LAK on r²SCAN geometries gives a Ga atom (bonded to 4 O; 3.76 Å from the defect) at an O vacancy (charge 0; the missing O was bonded to 2 In and 1 Ga; nearest metals In at 1.9 Å, In at 1.9 Å, Ga at 3.0 Å, In at 3.1 Å and Ga at 3.5 Å) in am-InGaZnO4 (remark: such values missed their lab check; a learned potential made the glass; the sign means little, as η is near 1) a ⁷¹Ga quadrupolar coupling constant C_Q of -23.8 MHz.